Q: What does r2SCAN+rVV10 give for the etch step (*O)3Si(NH2) + HF(g) → (*O)2SiF(NH2) + *OH (HF breaking the Si-O back bond) on α-cristobalite SiO2(101) with 4.9 NH2 per nm² (1.63 nm² cell) (remark: this method missed its lab check on barriers; a higher saddle may lie on the way; the saddle covers only a later part of the step; the surface is metastable, as it has a lower form)?
A: The activation barrier (from the adsorbed state) is 1.42 eV and the transition-state energy (relative to the separated reactants) is 0.71 eV.

Task: estimate the rev-vdW-DF2//r2SCAN+rVV10 result for the etch step (*Si)(*SiH)2Si(OH) + H2O(g) + NH3(g) → (*SiH)2Si(OH)2 + *SiH + NH3(g) (H2O breaking the Si-Si back bond, with NH3 as the proton's relay) on hydrogen-terminated silicon (110) with one Si-H bond per top-layer atom (computational cell spanning 1.25 nm² in the surface plane) (remark: r2SCAN+rVV10 missed its lab check on barriers; a higher saddle may lie on the way; the saddle covers only a later part of the step).
Answer: activation barrier (from the adsorbed state) 1.56 eV and transition-state energy (relative to the separated reactants) 0.67 eV

Q: What does ωB97M-V//r2SCAN+rVV10 give for the reaction SiHCl3(g) + H* → SiHCl2* + HCl(g) (exchange with a surface group; the two bonds swap partners) at a surface Ge atom on H-covered Ge(001)-2×1 (2.56 nm² cell) (remark: not checked against measurements)?
A: The activation barrier (from the adsorbed state) is 2.00 eV, the transition-state energy (relative to the separated reactants) is 1.57 eV, the reverse barrier (from the adsorbed products) is 1.43 eV and the overall barrier (largest rise from any state to a later one, desorption included) is 2.00 eV.